First-principles data

crystal	space group	case	method	remark	result
SnInBr3	R-3	(10-11) face, 12.8 Å slab	WC	-	electron affinity 3.3 eV
Ti2V5W5	P3m1	neutral W-on-Ti antisite (14-fold site), 36-atom cell, from the pure elements	rSCAN	doubtful: it includes the strain energy of another functional's geometry	defect formation energy -0.3 eV
Hf4CoAg	P4/mmm	-	r2SCAN	-	density of states within about 0.2 eV of the Fermi level 0.537 states/eV per atom; spin polarisation near the Fermi level 2.35 %; largest spin moment on one atom 1.286 μB
A15 IrNb3	-	lutetium dopant on a niobium site, sublattice concentration 1/24	r²SCAN+SOC	-	density of states within about 0.4 eV of the Fermi level 0.642 states/eV per atom
PtCo2Rh	I-4m2	-	r2SCAN	-	density of states within about 0.2 eV of the Fermi level 0.775 states/eV per atom; mean Fermi velocity 3.384 10⁵ m/s; spin polarisation near the Fermi level -55.94 %; largest spin moment on one atom 2.133 μB
Pt2ZrS6	C2/m	isolated sheet, 2L	r²SCAN+D3(BJ)	doubtful: the cells may differ in a second way, such as a distortion that only some of them made, so their differences needn't come from the stated change	electron affinity 5.0 eV
Pd2GeSi	P4mm	silver dopant on a palladium site (10-fold site), sublattice concentration 1/16	PBEsol	-	density of states within about 0.4 eV of the Fermi level 0.319 states/eV per atom
Hf4ON4	I4/m	-	r2SCAN	-	density of states within about 0.4 eV of the Fermi level 0.187 states/eV per atom; energy of mixing from Hf4O5 and Hf4N5 in the I4/m structure -128.6 meV/atom
PtNiTi4	P4/mmm	-	PET-OMat-S (machine-learned potential)	-	bulk modulus 144 GPa
Cd3Hg3SeTe5	Cm	-	r²SCANh	-	calculated widest gap near the Fermi level 0.436 eV; calculated gap between filled and empty levels 0.436 eV
Pt2MoGe3	Pmc21	(110) face, 10.1 Å slab	HSE06	doubtful: it includes the strain energy of another functional's geometry	surface energy 1.7 J/m2
Cd3Zn3S4Se2	P1	neutral Se interstitial, 36-atom cell	MS-PBEl	-	calculated widest gap near the Fermi level 1.347 eV; calculated gap between filled and empty levels 1.347 eV
rhombohedral BiBaO3	R-3	(10-10) face, 7.1 Å slab	r²SCAN+SOC	-	ionization energy 5.2 eV
Zn5CdMgO7	R3m	neutral cadmium on the zinc site (site 3 of 5), 42-atom supercell, referenced to the pure elements	r²SCAN+D3(BJ)-ATM	-	defect formation energy 1.1 eV
Ga3BNAs3	Cm	(010) face, 7.3 Å slab	HSE06	-	calculated smallest direct gap 1.749 eV
Al2GaSc4N7	Cm	titanium dopant on a scandium site (site 3 of 4), sublattice concentration 1/12	HSE06	-	calculated widest gap near the Fermi level 1.583 eV; calculated gap between filled and empty levels 0.000 eV
InGa3As2Sb2	C2	neutral In-on-As antisite, 32-atom cell, from the pure elements	PET-OMAD-S (machine-learned potential)	-	defect formation energy 1.8 eV
AlMo4Nb2Ti	R-3m	-	HSE06	-	density of states within about 0.4 eV of the Fermi level 0.759 states/eV per atom
A15 PtTa3	-	-	BEEF-vdW	-	energy of formation -0.4 eV/atom
Au11PtSr	P-1	palladium dopant on a gold site (next to 11 Au, 1 Pt and 1 Sr), sublattice concentration 1/22	HSE06	-	substitution energy -0.2 eV
PtCoSi	F-43m	-	PBEsol	-	energy of formation -0.6 eV/atom
BeTl2SiTe4	I-42m	(100) surface, 8.3 Å film	HISS+SOC	-	calculated smallest direct gap 0.942 eV
InMg8	I4/mmm	neutral magnesium vacancy (next to 2 In and 10 Mg), 27-site supercell, μ_Mg at the Mg-rich limit	r²SCAN+D3(BJ)	-	defect formation energy 0.9 eV
wolframite-type TaScO4	-	-	HSE06	-	energy of formation -3.3 eV/atom